First-principles data

* Li4IClBr2 (I-4): LDA (remark: doubtful) harmonic mean of the directional hole effective masses 1.818 m_e
* NbWGe (P-62m): PBEsol B$_{0}$ 234 GPa